Calculated properties

According to r2SCAN+rVV10, the reaction Hf(NMe2)4 → C8H23HfN4* + H* (by C-H scission; Hf(NMe2)4 = tetrakis(dimethylamido)hafnium) at a full inhibitor layer of aniline (bound by aniline → C6H6N* + ½ H2; 2.6 per nm²) on clean Mo(110) (1.54 nm² periodic slab model) has a Bader charge of the reacting Mo atom at the transition state of 0.17 e, a Bader charge of the reacting C atom at the transition state of 0.60 e and a Bader charge of the reacting H atom at the transition state of -0.36 e.